compound; space group; system; theory; highest Γ-point phonon frequency of the simulation cell [1/cm]
stannous oxide; R-3m; using the NiO cell parameters; PBE; 549.9